Simulation summary

monoclinic ordered Ge0.5Sn0.5O2 (P2_1/c)
functional: r2SCAN
mean distance between the tin site and the 6 closest atoms: 2.047 Å